Calculated properties

Mg4AgIn5 (space group P4/mmm) | r2SCAN | interband imaginary permittivity ε″ at 0.5 eV 97 | interband imaginary permittivity ε″ at 0.75 eV 40 | interband imaginary permittivity ε″ at 1 eV 21 | interband imaginary permittivity ε″ at 1.25 eV 29 | interband imaginary permittivity ε″ at 1.5 eV 25 | interband imaginary permittivity ε″ at 2 eV 29
Sc3Ni2Ga7 (space group #65) | r2SCAN | interband imaginary permittivity ε″ at 3 eV 15 | interband imaginary permittivity ε″ at 5 eV 10